* C<sub>13</sub>H<sub>13</sub>N<sub>3</sub>OS (#4): r2SCAN+rVV10 electron effective mass along [010] 10 m_e, electron effective mass at 11° from [101] 22 m_e, electron effective mass at 11° from [10−1] 30 m_e
* Cd<sub>2</sub>ZnAsI<sub>3</sub> (#6): r2SCAN+rVV10 electron effective mass along [010] 0.15 m_e, m<sub>e</sub>* along c 0.18 m_e, electron mass parallel to the a-axis 0.21 m_e